Computed values

At the r²SCAN level, NaBiZr2O6 [Imm2] shows a volume of 13.4 Å³ per atom.
According to HSE06, Pd4Ga intermetallic [Cmmm, #65] has a volume of 15.9 Å³ per atom.